| Crystal | System | Theory | Remark | Calculated centroid of the lowest majority-spin in-gap impurity band above the VBM [eV] | Calculated minimum energy of the lowest spin-majority impurity band in the band gap, measured from the valence band maximum [eV] | Calculated E_IB,top − E_VBM for the lowest majority-spin in-gap impurity band [eV] | Lowest in-gap impurity-band filling (majority spin) [%] | Oxygen share of the lowest majority-spin impurity-derived band in the band gap [%] | O-neighbor share of the lowest majority-spin in-gap impurity band [%] |
|---|---|---|---|---|---|---|---|---|---|
| InAlP₂ in space group P-4m2 doped to 6.8×10²⁰ cm⁻³ with O on the P sublattice (3.12% of sites) | ordered alloy supercell, periodic charge-neutral doping, pristine r2SCAN lattice constants, SOC not included | TASK on r2SCAN geometries | not checked against measurements | 0.65 | 0.53 | 0.70 | 100 | 12 | 37 |